Simulation summary

RP-type layered perovskite Ca$_{2}$TiO$_{4}$, (001) film at -2% biaxial strain, space group Pbca, the ideal Ruddlesden-Popper cell's axes a ≤ b by PBEsol on r²SCAN+rVV10 geometries (remark: not checked against measurements) -> average BEC of O along a -2.90 e, mean oxygen dynamical effective charge along the b axis -2.90 e, avg. O Born effective charge (BEC, cc component) -2.65 e
rutile TiO2 with 1 Sr for Ti and 2 interstitial H in 8 formula units, lowest arrangement found, stress-free, space group Cm, the ideal rutile cell's axes a ≤ b by PBEsol on r²SCAN+rVV10 geometries (remark: not checked against measurements; the rutile cell is partly reconstructed) -> average BEC of O along a -2.53 e, mean oxygen dynamical effective charge along the b axis -2.67 e, avg. O Born effective charge (BEC, cc component) -2.90 e, average BEC of H along a 0.63 e, mean hydrogen dynamical effective charge along the b axis 0.44 e, avg. H Born effective charge (BEC, cc component) 0.31 e